- Ir3Si4Sr2Zn (P-4m2): DFT (r2SCAN) elastic stiffness C11 170 GPa, elastic stiffness C12 106 GPa, elastic stiffness C13 108 GPa, elastic stiffness C33 185 GPa, elastic stiffness C44 64.7 GPa, elastic stiffness C66 24.8 GPa
- Mn4S2Se3 (C2/m): DFT (r2SCAN) elastic stiffness C46 1.5 GPa
- Cr4LaN4 (I4/m): DFT (r2SCAN) elastic stiffness C16 -1.7 GPa
- Ba3Ga2TiO8 (P-3m1): DFT (r2SCAN) elastic stiffness C11 207 GPa, elastic stiffness C12 72.0 GPa, elastic stiffness C13 52.7 GPa, elastic stiffness C33 255 GPa, elastic stiffness C44 37.4 GPa, elastic stiffness C14 -2.7 GPa
- C8H9Cl2NO4 (P-1): r2SCAN+rVV10 elastic stiffness C24 0.0 GPa, elastic stiffness C25 -0.7 GPa, elastic stiffness C26 3.7 GPa, elastic stiffness C34 -3.6 GPa, elastic stiffness C35 2.5 GPa, elastic stiffness C36 1.9 GPa
- Rh2Ti2Zn3 (C2/m): DFT (r2SCAN) elastic stiffness C46 19.8 GPa
- BaCa4Se5 (C2/m): r2SCAN+rVV10 elastic stiffness C46 -9.0 GPa
- C12H20N4O12P4 (P-1): r2SCAN+rVV10 elastic stiffness C44 13.8 GPa, elastic stiffness C55 12.8 GPa, elastic stiffness C66 7.8 GPa, elastic stiffness C14 -8.6 GPa, elastic stiffness C15 4.5 GPa, elastic stiffness C16 3.3 GPa